Cu$_2$WS$_5$ in C2/m, #12 by r²SCAN → near-Fermi-level density of states (DOS, window half-width ≈ 0.4 eV) 0.439 states/eV per atom
Cu$_6$MgGe in Cmmm, #65, P4/mmm atomic arrangement by LDA → near-Fermi-level density of states (DOS, window half-width ≈ 0.4 eV) 0.293 states/eV per atom
Ti$_2$NbMo$_5$ in I4/mmm, #139 by SOGGA11 → near-Fermi-level density of states (DOS, window half-width ≈ 0.4 eV) 0.993 states/eV per atom
W2V2STe7 in P3m1, -2% biaxial strain in the (0001) plane by HSE06 → near-Fermi-level density of states (DOS, window half-width ≈ 0.4 eV) 0.085 states/eV per atom, spin polarization ratio near the Fermi energy 1.28 %, largest single-site spin moment (m$_{max}$) 1.390 μ_B
ordered Hf$_{1.5}$Ti$_{0.5}$CS in P$\bar{3}$m1, #164 by r²SCAN (remark: doubtful: the average over energy may be far from the value at the Fermi level itself, and can even change the other way) → near-Fermi-level density of states (DOS, window half-width ≈ 0.4 eV) 0.215 states/eV per atom
Pt6AlIn in P4/mmm, P4/mmm order with 33% unlike pairs by LAK → near-Fermi-level density of states (DOS, window half-width ≈ 0.4 eV) 0.603 states/eV per atom
ordered Hf$_{0.5}$Ti$_{0.5}$MoO$_4$ in P2/m, #10 by WC → near-Fermi-level density of states (DOS, window half-width ≈ 0.4 eV) 0.431 states/eV per atom, spin polarization ratio near the Fermi energy 79.67 %, largest single-site spin moment (m$_{max}$) 1.516 μ_B
hexagonal copper(II) sulphide by LDA → near-Fermi-level density of states (DOS, window half-width ≈ 0.4 eV) 0.327 states/eV per atom
TlInSn$_2$Bi$_2$ in Pc, #7 by PBEsol (remark: doubtful) → near-Fermi-level density of states (DOS, window half-width ≈ 0.4 eV) 0.483 states/eV per atom
CoCuAgAl3 in I4/mmm by r²SCAN → near-Fermi-level density of states (DOS, window half-width ≈ 0.4 eV) 0.371 states/eV per atom
MgMnCu2N in P4/mmm by TPSS → near-Fermi-level density of states (DOS, window half-width ≈ 0.4 eV) 0.361 states/eV per atom, largest single-site spin moment (m$_{max}$) 2.616 μ_B
Nb$_3$Co$_8$Pt in P3m1, #156, P = 12 GPa by MGGAC → near-Fermi-level density of states (DOS, window half-width ≈ 0.4 eV) 1.020 states/eV per atom, spin polarization ratio near the Fermi energy -25.11 %, largest single-site spin moment (m$_{max}$) 1.746 μ_B